{"formula": "Cs2PbCdBr6", "sg": "P4/mmm", "xc": "SevenNet-0 (machine-learned potential)", "volume [Å^3/atom]": 39.5}
{"formula": "NiCuAl2(110) slab", "sg": "P4/mmm", "case": "4.1 Å thick", "xc": "DFT-LDA", "work function [eV]": 4.76}
{"formula": "ordered Zr0.25Ti0.75Si", "sg": "Pm", "case": "neutral missing zirconium atom, 32-atom host supercell", "xc": "GGA-PBE", "electronic DOS in a window of about ±0.4 eV centered on the Fermi energy [states/eV per atom]": 0.502}
{"formula": "Cu2As(100) slab", "sg": "P4/nmm", "case": "9.6 Å thick", "xc": "DFT-LDA", "electronic DOS in a window of about ±0.2 eV centered on the Fermi energy [states/eV per atom]": 0.323}